Calculated properties

According to r2SCAN on r2SCAN+rVV10 geometries, a surface O atom (bonded to Hf, and to Ga of the adsorbate; 0.1 Å above the adsorbate-free surface's top heavy atom) beside the adsorbed product of the step O-H* + O-Ga(OH)2* → (O)2Ga(OH)* + H2O (earlier: GaMe3 binds at O-H and loses Me as CH4, then H2O replaces the grafted group's Me with OH, releasing CH4 (twice)) on HfO₂(-111) (monoclinic, hydroxylated, 2.3 terminal OH nm⁻² + 2.3 bridging OH nm⁻²) (surface concentration Γ = 0.76 nm⁻²) (remark: the product may have lower forms) has a Bader effective charge of oxygen in the ground state of -1.20 e and a q_Bader(O) with the core hole (hole charge included) of -0.72 e.
At the r²SCAN level, the strontium-hydrogen pair (Sr_Zr–Hᵢ) in monoclinic zirconia (P2₁/c) (charge state -1) shows a Q_O (Bader, single atom at r = 3.1 Å from the defect centre) of -1.33 e, a Q_Zr (Bader, single atom at r = 3.2 Å from the defect centre) of 2.62 e, a Q_O (Bader, single atom at r = 3.2 Å from the defect centre) of -1.34 e, a ⟨q_Bader⟩ over 2 O atoms at 3.5 Å from the defect centre of -1.36 e, a Q_O (Bader, single atom at r = 3.7 Å from the defect centre) of -1.31 e and a Q_O (Bader, single atom at r = 3.9 Å from the defect centre) of -1.35 e.